DFT results

Bi1 Mg2 O6 Sc1 (space group No. 146), antimony substitutional on bismuth, substituted fraction x = 1/4 by r2SCAN+D3(BJ) → substitutional energy -2.55 eV